First-principles data

Formula, Space group, Case, Theory, Remark, Highest phonon wavenumber at q = 0 (without LO–TO splitting) [cm-1]
WRuPtNi, I-4m2, -, PET-OMat-S (machine-learned potential), without LO-TO splitting, 211
Zr5Ta2, No. 139, -, HSE06, without LO-TO splitting, 172
Au2Ca2PAs, No. 156, at 4 gigapascals, HSE06, without LO-TO splitting, 249
In2Ni3Ge, No. 191, (11-20) in-plane biaxial strain of -2.4%, PET-MAD-S 1.6 (machine-learned potential), without LO-TO splitting, 308